V5Ge3(321) slab (#140) by DFT (r2SCAN) → surface energy 2.0 J/m²
In4Se3S2(100) slab (#12) by r²SCAN+rVV10 → surface energy 0.3 J/m²